Simulation summary

formula, symmetry, functional, energy of formation [eV/atom]
Sc2Au3Zn, P-3m1, SG4, -0.67